{"formula": "Hf6InN", "sg": "No. 148", "xc": "r2SCAN meta-GGA", "density of states within about 0.4 eV of the Fermi level [states/eV per atom]": 0.709}
{"formula": "Ti2Pt3Ni3", "sg": "No. 47", "xc": "DFT-LDA", "density of states within about 0.4 eV of the Fermi level [states/eV per atom]": 0.612}
{"formula": "ScAg2Sb", "sg": "No. 123", "case": "neutral Sb-on-Sc antisite defect (SbSc), simulation box of 32 atoms", "xc": "GGA-PBEsol", "density of states within about 0.4 eV of the Fermi level [states/eV per atom]": 0.357}
{"formula": "HfV2H4", "sg": "No. 88", "case": "Ni incorporated on the vanadium sublattice (Ni_{V}), doped with 12.5% nickel", "xc": "r²SCAN+SOC", "density of states within about 0.4 eV of the Fermi level [states/eV per atom]": 0.411}
{"formula": "Y2PtZn3", "sg": "Pmm2", "xc": "r²SCAN+rVV10+SOC", "density of states within about 0.4 eV of the Fermi level [states/eV per atom]": 0.588}
{"formula": "Sc5Pd2Au", "sg": "I4/mcm", "case": "neutral Sc-on-Au antisite, 32-atom cell", "xc": "HSE06 hybrid DFT", "density of states within about 0.4 eV of the Fermi level [states/eV per atom]": 0.734}
{"formula": "filled skutterudite NdOs4P12", "case": "Fe incorporated on the Os sublattice (FeOs), site fraction 1/8", "xc": "r²SCAN+SOC", "density of states within about 0.4 eV of the Fermi level [states/eV per atom]": 0.433, "net spin moment of the cell [μB]": 6.226, "largest spin moment on one atom [μB]": 2.800, "largest orbital moment on one atom, in size [μB]": 0.587}
{"formula": "SrPt2O6", "sg": "No. 162", "xc": "GGA-PBEsol", "density of states within about 0.4 eV of the Fermi level [states/eV per atom]": 0.796}
{"formula": "CaCrMoO6", "sg": "No. 8", "xc": "mBEEF", "density of states within about 0.4 eV of the Fermi level [states/eV per atom]": 0.239, "spin polarisation near the Fermi level [%]": 97.25, "largest spin moment on one atom [μB]": 1.701}
{"formula": "CuNi5Te8", "sg": "No. 119", "case": "neutral N in an interstitial position (N_{i}), simulation box of 28 atoms", "xc": "rMS-RPBEl", "density of states within about 0.4 eV of the Fermi level [states/eV per atom]": 0.553}
{"formula": "V4Au2CN", "sg": "No. 164", "case": "O incorporated on the C sublattice (O_{C}), site fraction 1/4", "xc": "HSE06 hybrid DFT", "density of states within about 0.4 eV of the Fermi level [states/eV per atom]": 0.461}
{"formula": "Ba3MgO", "sg": "No. 221", "case": "Li incorporated on the Mg sublattice (LiMg), site fraction 1/8", "xc": "r2SCAN meta-GGA", "density of states within about 0.4 eV of the Fermi level [states/eV per atom]": 0.860}